Calculated properties

With DFT-PBEsol, we obtain for HfTaCN (space group P3m1) a DOS within ~0.2 eV of E<sub>F</sub> of 0.198 states/eV per atom, a mean magnitude of the group velocity on the Fermi surface of 5.012 10⁵ m/s, an unscreened plasma energy averaged over polarisation directions of 3.884 eV, a Drude plasma frequency for light polarized in the basal plane of 3.170 eV, a c-axis Drude plasma frequency of 5.017 eV and a ρ<sub>0λ</sub> averaged over transport directions of 19.43 10⁻¹⁶ Ω m².

Calculations on trigonal MoWBSi (space group P3m1) (with the lattice vectors of WMoCSi) with DFT-PBE yield a DOS within ~0.2 eV of E<sub>F</sub> of 0.737 states/eV per atom and a mean magnitude of the group velocity on the Fermi surface of 3.461 10⁵ m/s.

With DFT-PBE, we obtain for cubic ReW (space group Pm-3m) a DOS within ~0.2 eV of E<sub>F</sub> of 0.861 states/eV per atom.

Calculations on L12 Ir<sub>3</sub>Ta with SCAN yield a DOS within ~0.2 eV of E<sub>F</sub> of 0.303 states/eV per atom and a mean magnitude of the group velocity on the Fermi surface of 6.869 10⁵ m/s.

With LDA (VWN)+SOC, we obtain for cubic MgAg<sub>2</sub>Sc (space group Fm-3m) a DOS within ~0.2 eV of E<sub>F</sub> of 0.685 states/eV per atom and a mean magnitude of the group velocity on the Fermi surface of 4.938 10⁵ m/s.

With MS2, we obtain for rhombohedral TaNaAs<sub>2</sub> (space group R-3m) a DOS within ~0.2 eV of E<sub>F</sub> of 0.346 states/eV per atom and a mean magnitude of the group velocity on the Fermi surface of 5.190 10⁵ m/s.

Calculations on tetragonal ordered Ge<sub>0.75</sub>Sn<sub>0.25</sub> (space group P-4m2) with DFT-PBEsol yield a DOS within ~0.2 eV of E<sub>F</sub> of 0.055 states/eV per atom, a G<sub>VRH</sub> of 36.10 GPa, a polycrystalline Young's modulus (Hill) of 89.90 GPa, an elastic constant C<sub>11</sub> of 110.7 GPa, an elastic constant C<sub>12</sub> of 24.04 GPa and an elastic constant C<sub>13</sub> of 41.28 GPa.

Calculations on rhombohedral GaBAs<sub>2</sub> (space group R-3m) with DFT-r2SCAN yield a DOS within ~0.2 eV of E<sub>F</sub> of 0.370 states/eV per atom and a mean magnitude of the group velocity on the Fermi surface of 10.24 10⁵ m/s.

With revPBE, we obtain for hexagonal AuLaGe (space group P6<sub>3</sub>mc) (-0.8% uniaxial strain parallel to [0001]) (remark: doubtful) a DOS within ~0.2 eV of E<sub>F</sub> of 0.229 states/eV per atom.

With DFT-r2SCAN, we obtain for B2 ZrRu (space group Pm-3m) a DOS within ~0.2 eV of E<sub>F</sub> of 0.267 states/eV per atom and a mean magnitude of the group velocity on the Fermi surface of 7.244 10⁵ m/s.

With DFT-r2SCAN, we obtain for rutile IrO<sub>2</sub> ((100) in-plane biaxial strain of -2.25%) a DOS within ~0.2 eV of E<sub>F</sub> of 0.477 states/eV per atom, an unscreened plasma energy averaged over polarisation directions of 3.947 eV, a ρ<sub>0λ</sub> averaged over transport directions of 11.79 10⁻¹⁶ Ω m², a ΔE vs. the undeformed cell of 11.94 meV per atom and a mean in-plane stress (negative in compression) of -7.971 GPa.

Calculations on tetragonal CsO<sub>2</sub> with DFT-PBE yield a DOS within ~0.2 eV of E<sub>F</sub> of 2.171 states/eV per atom and a mean magnitude of the group velocity on the Fermi surface of 0.910 10⁵ m/s.

With DFT-r2SCAN, we obtain for face-centered cubic Zr a DOS within ~0.2 eV of E<sub>F</sub> of 1.423 states/eV per atom, a mean magnitude of the group velocity on the Fermi surface of 4.940 10⁵ m/s, an unscreened plasma energy averaged over polarisation directions of 6.538 eV and a ρ<sub>0λ</sub> averaged over transport directions of 6.174 10⁻¹⁶ Ω m².

With DFT-r2SCAN, we obtain for hexagonal Os (space group P6<sub>3</sub>/mmc) a DOS within ~0.2 eV of E<sub>F</sub> of 0.573 states/eV per atom and a mean magnitude of the group velocity on the Fermi surface of 8.195 10⁵ m/s.

Calculations on Pd (space group Fm-3m) (+1.5% biaxial strain in the (001) plane) with DFT-r2SCAN yield a DOS within ~0.2 eV of E<sub>F</sub> of 2.036 states/eV per atom, a mean magnitude of the group velocity on the Fermi surface of 2.924 10⁵ m/s, an unscreened plasma energy averaged over polarisation directions of 7.298 eV, a Drude plasma frequency for light polarized in the basal plane of 7.310 eV, a c-axis Drude plasma frequency of 7.274 eV and a ρ<sub>0λ</sub> averaged over transport directions of 4.391 10⁻¹⁶ Ω m². Experiment gives unstrained Pd (Fm-3m) a plasma energy of 6.5 eV (crystalline, Drude range up to 0.16 eV, damping 0.16 eV, optical), a plasma energy of 5.67 eV (from infrared Drude fit, optical) and a plasma energy of 5.5 eV.

With DFT-r2SCAN, we obtain for ε-ZrH<sub>2</sub> (pressurized to 8 GPa) a DOS within ~0.2 eV of E<sub>F</sub> of 0.173 states/eV per atom, a mean magnitude of the group velocity on the Fermi surface of 4.982 10⁵ m/s, an unscreened plasma energy averaged over polarisation directions of 3.952 eV, a Drude plasma frequency for light polarized in the basal plane of 3.903 eV, a c-axis Drude plasma frequency of 4.048 eV and a ρ<sub>0λ</sub> averaged over transport directions of 19.01 10⁻¹⁶ Ω m².

With DFT (LDA), we obtain for TlSe-type InTlTe<sub>2</sub> (with the lattice vectors of TlInSe<sub>2</sub>) a DOS within ~0.2 eV of E<sub>F</sub> of 0.081 states/eV per atom.

With DFT-PBE, we obtain for orthorhombic GaInNAs (space group Pmm2) a DOS within ~0.2 eV of E<sub>F</sub> of 0.235 states/eV per atom and a mean magnitude of the group velocity on the Fermi surface of 5.147 10⁵ m/s.

Calculations on cubic CuLi<sub>3</sub> (space group Pm-3m) with DFT-r2SCAN yield a DOS within ~0.2 eV of E<sub>F</sub> of 0.342 states/eV per atom, a G<sub>VRH</sub> of 11.64 GPa, a polycrystalline Young's modulus (Hill) of 30.52 GPa, an elastic constant C<sub>11</sub> of 34.19 GPa, an elastic constant C<sub>12</sub> of 23.29 GPa and an elastic constant C<sub>44</sub> of 19.23 GPa.

Calculations on AgAl3 (space group I4/mmm) with DFT-PBE yield a DOS within ~0.2 eV of E<sub>F</sub> of 0.322 states/eV per atom and a mean magnitude of the group velocity on the Fermi surface of 13.70 10⁵ m/s.

With DFT-PBE, we obtain for Nb3Sb (space group Pm-3n) (-3.6% uniaxial strain along [001], other dimensions held) (remark: doubtful) a DOS within ~0.2 eV of E<sub>F</sub> of 0.464 states/eV per atom.

With DFT (LDA), we obtain for cubic Al<sub>2</sub>CuRh (space group Fm-3m) a DOS within ~0.2 eV of E<sub>F</sub> of 0.342 states/eV per atom, a mean magnitude of the group velocity on the Fermi surface of 8.601 10⁵ m/s, a G<sub>VRH</sub> of 55.76 GPa, a polycrystalline Young's modulus (Hill) of 151.8 GPa, an elastic constant C<sub>11</sub> of 209.3 GPa and an elastic constant C<sub>12</sub> of 169.5 GPa.

Calculations on rock-salt TaC (space group Fm-3m) (pressurized to 8 GPa) with DFT-PBE yield a DOS within ~0.2 eV of E<sub>F</sub> of 0.300 states/eV per atom and a mean magnitude of the group velocity on the Fermi surface of 9.897 10⁵ m/s.

Calculations on Hf2Si (space group I4/mcm) with DFT-PBEsol yield a DOS within ~0.2 eV of E<sub>F</sub> of 0.408 states/eV per atom, an unscreened plasma energy averaged over polarisation directions of 3.616 eV, a Drude plasma frequency for light polarized in the basal plane of 2.797 eV, a c-axis Drude plasma frequency of 4.857 eV, a ρ<sub>0λ</sub> averaged over transport directions of 18.84 10⁻¹⁶ Ω m² and an in-plane ρλ product of 29.22 10⁻¹⁶ Ω m².